{"formula": "a-InGaZnO4 (low density, 5.24 g/cc)", "case": "O atom (bonded to 4 In at 2.14 to 2.31 Å), defect-free, melt-quenched sample 6", "xc": "r²SCAN", "remark": "such values missed their lab check; a learned potential made the glass", "¹⁷O C_Q [MHz]": 3.09, "asymmetry parameter η of the electric field gradient tensor": 0.38}
{"formula": "*CH3NCH2 → *CH3N + *CH2 on the Al-terminated (110) facet of Al3Ta", "xc": "r2SCAN+rVV10//rev-vdW-DF2", "remark": "not checked against measurements", "energy change of the surface reaction, each species adsorbed on its own [eV]": -0.73}
{"formula": "Ag_Al in RhAl(110) (Al/Rh-terminated, site depth 4.3 Å)", "xc": "rev-vdW-DF2", "remark": "this method missed its lab check on pure metals", "E_sub (Ag replacing Al, solid Ag and Al as references) [eV]": 2.76}
{"formula": "amorphous In-Ga-Zn oxide (In:Ga:Zn = 4:1:1)", "case": "In atom (bonded to 6 O; 3.17 Å from the defect) at interstitial H (charge +1; as a hydroxyl; nearest metals Zn at 2.3 Å, In at 2.6 Å, Ga at 2.7 Å, In at 2.7 Å and In at 2.9 Å)", "xc": "r²SCAN", "remark": "not checked against measurements; a learned potential made the glass; includes a lasting rearrangement of the glass; without the cell's charged background, about 0.2 eV higher per unit of positive charge; with the core hole its sign may differ", "initial-state In 1s core-level binding energy shift relative to the In average in the defect-free film [eV]": -0.40, "initial-state contribution to the In 1s binding energy shift, referenced to the same atom with no defect present [eV]": 0.26}